Computed values

tetragonal rutile SnO<sub>2</sub>, starting from the rutile prototype by HSE06 => computed E<sub>g</sub> (direct) 2.689 eV; vs experiment: band gap 3.6 eV (bulk)
rhombohedral NaN<sub>3</sub> by HSE06@PBE => computed E<sub>g</sub> (direct) 5.765 eV
anti-NiAs-type NbN by PBEsol (remark: without LO-TO splitting) => highest phonon wavenumber at q = 0 (without LO–TO splitting) 661 1/cm
ordered In<sub>0.5</sub>Al<sub>0.5</sub>N (R3m) by r2SCAN+rVV10 => directionally averaged hole effective mass (harmonic mean) 0.410 m₀
theta-TaN, +3% [0001] uniaxial strain by PBE => D(E) averaged from about 0.2 eV below to about 0.2 eV above E<sub>F</sub> 0.034 states/eV per atom, strain energy E<sub>s</sub> 21.79 meV atom⁻¹, uniaxial stress (+ tensile, − compressive) 21.09 GPa
LuS (Fm-3m), lattice parameters set to LaS values by PBE => D(E) averaged from about 0.2 eV below to about 0.2 eV above E<sub>F</sub> 0.624 states/eV per atom, ⟨v<sub>F</sub>⟩ 6.845 10⁵ m/s, VRH shear modulus G 4.27 GPa, modulus of elasticity (Hill average) 11.76 GPa, C11 26.91 GPa, C12 10.75 GPa
gamma-CuBr (F-43m), pressurized to 1.5 GPa by PBEsol => Poisson's ratio (Hill) 0.411, speed of sound (longitudinal, polycrystalline) 3.743 km s⁻¹, S-wave velocity of the polycrystalline material 1.452 km s⁻¹, θ<sub>D</sub>^el 176.8 K; vs experiment: CuBr (F-43m) at ambient pressure: longitudinal speed of sound 3.33 km/s (single crystal, low temperature, resonant Brillouin scattering), Debye temperature 207 K (300 K)
PdNiSi<sub>4</sub> (R-3m) by r2SCAN => formation energy from the elements -0.22 eV/atom